Simulation summary

formula; space group; system; functional; remark; result
gaseous Cr(C6H6); -; name: (benzene)chromium; PBE0-D3(BJ)//ωB97X-D3(BJ); -; Eel(quintet) − Eel(septet) 0.53 eV
hexagonal La2O3; #164; Ge_La–Ge_La, charge state -1, total spin 1/2, approximate point group C1; DD-PBE0 on HSE06 geometries; this charge is never the stable one; "combined contribution of all germanium atoms to the net spin magnetisation 0.50 electrons; combined contribution of all lanthanum atoms to the net spin magnetisation 0.04 electrons; combined contribution of all oxygen atoms to the net spin magnetisation 0.46 electrons"
amorphous In-Ga-Zn oxide (In:Ga:Zn = 2:1:3); -; "O atom (bonded to 3 In and 1 Ga; to 3 In without the defect; 3.11 Å from the defect) at interstitial H (charge -1; as a hydroxyl; nearest metals Zn at 2.5 Å, In at 2.5 Å, Zn at 2.5 Å, Zn at 2.6 Å and In at 2.7 Å)"; HSE06 on r²SCAN geometries; "such values missed their lab check; a learned potential made the glass; it may ionize in a larger cell; metals trap two of the electrons, and in HSE06 such forms are almost never as stable as charge +1"; ¹⁷O NMR quadrupolar coupling parameter C_Q -2.48 MHz
(-111)-oriented monoclinic HfO2 after surface hydroxylation (2.3 × 10¹⁴ terminal and 2.3 × 10¹⁴ bridging OH groups/cm²); -; "C atom (bonded to 3 H and C; one of 3 alike) of intact adsorbed tBuOH, θ = 0.76 nm⁻²"; HSE06 ΔSCF on r²SCAN+rVV10 geometries; its lab check passed, but had no case like this; EB(C 1s) (adsorbate-free surface E_vac = 0, calibrated to one experimental line) 290.01 eV